Calculated properties

[DFT-LDA] In2Ga2S3Se (space group Cm), sheet, 1 layer (remark: doubtful: it includes the strain energy of another functional's geometry): enthalpy of formation = -0.58 eV per atom
[MACE-MPA-0 (machine-learned potential)] Sc4Te4Se (110) surface (space group C2/m), d_slab = 11.3 Å: surface energy γ = 0.82 J/m2
[r2SCAN meta-GGA] IrAsTe (100) surface (space group Pmn21), d_slab = 5.9 Å: work function Φ = 4.97 eV
[vdW-DF2] Mg2Rh6C (space group Fm-3m), (111) surface, 4.5 Å film: work function Φ = 5.04 eV
[PET-OMat-S (machine-learned potential)] Sc4P3Te (space group P63/mmc): arithmetic mean of the Voigt and Reuss shear moduli = 55.60 GPa, Young's modulus (Voigt–Reuss–Hill average) = 137.2 GPa, elastic modulus C11 = 153.0 GPa, elastic modulus C12 = 47.24 GPa, elastic modulus C13 = 57.88 GPa, elastic modulus C33 = 140.3 GPa
[HSE06+D3(BJ)] ordered W0.4Mo0.6S1.8Se0.2 (space group Cm), 2D form, 2 layers thick: calculated bandgap = 1.67 eV
[PBEsol+DMFT] Ir2CoNi (100) surface (space group I-4m2), d_slab = 7.2 Å: maximum PM-phase persistent d-shell moment = 1.222 Bohr magnetons, largest instantaneous d-shell moment m_inst = 1.762 Bohr magnetons, QP mass enhancement = 1.904
[PET-OMat-S (machine-learned potential)] La2Rh3PtP4 (space group C222), Rh-site Au (Au_Rh) (4-fold site), 1-in-9 replacement: energy of substitution = 0.70 eV
[DFT (PBEsol)] Ti5Ir3 (space group P4/mmm), Ir-site Co (Co_Ir) (site 2 of 2), 1-in-12 replacement: average DOS within approximately ±0.4 eV of the Fermi level = 0.728 states/eV per atom, spin polarization near EF = 3.18 %, total magnetic moment per cell = 1.294 Bohr magnetons, largest atomic spin magnetic moment = 1.085 Bohr magnetons
[HSE06 hybrid DFT] Hf5NbFe4 (space group P4/mmm), (110) surface, 6.6 Å film: calculated bandgap = 0.00 eV
[DFT (PBEsol)] PtNi8 (100) surface (space group I4/mmm), d_slab = 11.2 Å: average DOS within approximately ±0.2 eV of the Fermi level = 1.747 states/eV per atom, spin polarization near EF = -74.49 %, largest atomic spin magnetic moment = 0.772 Bohr magnetons
[r²SCAN+rVV10+SOC] Hf2NbC3 (space group P-3m1), Nb-site Ti (Ti_Nb), 1-in-4 replacement: average DOS within approximately ±0.4 eV of the Fermi level = 0.220 states/eV per atom
[r2SCAN meta-GGA] MnP-type ZrTe (space group Pnma), (110) surface, 10.0 Å film: average DOS within approximately ±0.2 eV of the Fermi level = 0.675 states/eV per atom
[DFT (PBEsol)] CeRh2Ge2 (100) surface (space group I4/mmm), d_slab = 6.2 Å: surface energy γ = 1.79 J/m2
[DD-RSH-CAM] K3BiO4 (space group P-1), neutral vacancy on the K sublattice (V_K) (site 1 of 3), cell size N_atoms = 32: calculated widest DOS gap near the Fermi level EF = 4.761 eV, calculated HOMO-LUMO energy gap ΔEHL = 4.761 eV, total magnetic moment per cell = 1 Bohr magnetons, largest atomic spin magnetic moment = 0.902 Bohr magnetons
[r2SCAN meta-GGA] InBr (space group Cmcm), neutral Li interstitial, 24-atom cell, Br-rich (remark: doubtful: it includes the strain energy of another functional's geometry): E_f = -0.11 eV
[DFT (PBEsol)] indium bismuthide (space group P4/nmm), Bi-site Te (Te_Bi), 1-in-16 replacement: energy of substitution = -0.35 eV
[N12] Co3Pd2Ni3 (11-20) surface (space group R3m), d_slab = 6.4 Å: work function Φ = 4.19 eV
[r2SCAN meta-GGA] Ag3Zn3Al2 (010) surface (space group C2/m), d_slab = 6.9 Å: average distance from each atom to its closest neighbor = 2.674 Å, film thickness (nucleus to nucleus) = 4.832 Å, minimum distance between any two atoms = 2.574 Å
[r²SCAN-L] Ta2Nb2MoP5 (space group P-6m2), Ta-site Pb (Pb_Ta), 1-in-6 replacement (remark: doubtful: it includes the strain energy of another functional's geometry): energy of substitution = 5.25 eV
[optPBE-vdW] ordered Mg0.125Cd0.875S0.125Se0.875 (space group P3m1), Cd-site Ga (Ga_Cd) (site 6 of 7), 1-in-21 replacement (remark: doubtful: it includes the strain energy of another functional's geometry): energy of substitution = 0.69 eV
[HSE06 hybrid DFT] Sn2ZrF8 (space group C2/m), 2D form, 2 layers thick: calculated bandgap = 5.37 eV
[HSE06 hybrid DFT] Pd3AuSn2Sb6 (space group R-3), neutral Sb antisite on the Sn site (Sb_Sn), 24-atom simulation cell, with respect to the elemental phases (remark: doubtful: it includes the strain energy of another functional's geometry): E_f = -0.28 eV
[HSE06 hybrid DFT] PdNi3GeSi3 (space group R3) (remark: doubtful: the average over energy may be far from the value at the Fermi level itself, and can even change the other way): average DOS within approximately ±0.4 eV of the Fermi level = 0.277 states/eV per atom
[HSEsol] LiScAs2O7 (space group C2), O-site N (N_O) (site 1 of 4), 1-in-21 replacement: calculated widest DOS gap near the Fermi level EF = 2.989 eV, calculated HOMO-LUMO energy gap ΔEHL = 2.814 eV, total magnetic moment per cell = 1 Bohr magnetons, largest atomic spin magnetic moment = 0.666 Bohr magnetons
[DFT (PBEsol)] AgIn3As2S2 (space group P-4m2), P substituting for As, 1 in 8: energy of substitution = -0.05 eV
[OFR2] FeCo2Ge2 (space group Pmma): magnetic moment = 0.56 μB/atom
[r2SCAN meta-GGA] B2 VRu, vanadium-site Mn (Mn_V), dopant: Mn, 6.25% (remark: doubtful: the cells may be in different spin or electronic states, so their differences needn't come from the stated change): lattice constant a = 2.996 Å, relative change in mean atomic volume = 1.010 %
[rev-vdW-DF2] W2TiMoTe8 (space group Pmm2), neutral Te antisite on the W site (Te_W) (site 1 of 2), 24-atom simulation cell, with respect to the elemental phases (remark: doubtful: it includes the strain energy of another functional's geometry): E_f = 2.87 eV
[r2SCAN meta-GGA] LaPd2Ga (space group R-3m), Ga-site Zn (Zn_Ga), 1-in-8 replacement: lattice constant a = 4.412 Å, c-axis length = 14.73 Å, mean dopant–neighbour distance over the 6 closest atoms = 2.630 Å, relative change in mean atomic volume = -0.164 %
[DFT (PBEsol)] ordered Hf2Ge0.5Si0.5 (space group P4/mcc), Hf-site Zr (Zr_Hf), 1-in-16 replacement: energy of substitution = -0.09 eV
[HSEsol+SOC] IrRh3 (110) surface (space group Pmmm), d_slab = 6.6 Å (remark: doubtful: it includes the strain energy of another functional's geometry): surface energy γ = 2.59 J/m2